Computed values

C2H6Zn [P21/c] by HSE06+D3 -> electron effective mass m* 0.62 m_0
C4H21NO6 [P21/m], at 2 GPa by optB88-vdW -> electron effective mass m* 0.89 m_0
LiCd2InSe4 [I-42m], +3% biaxial strain in the (001) plane, other dimensions held by vdW-DF -> hole effective mass (harmonic mean over directions) 0.367 m_0
ordered TaGa0.75Al0.25 [Pmm2] by PBEsol+SOC -> electronic density of states near the Fermi level (within about 0.2 eV) 0.222 states/eV per atom